Simulation summary

When Pd8Se7S (space group P1) is calculated with r²SCAN, the density is 7.565 g/cm³, the mean distance to the nearest neighbour is 2.418 Å, the lattice constant a is 6.728 Å, the lattice constant b is 6.771 Å, the lattice constant c is 6.920 Å and the mean distance from Se to its 4 nearest neighbours is 2.461 Å.